Computed values

vdW-DF run on C4H5N3Se (space group P-1), at 3 GPa finished: calculated band gap = 3.05 eV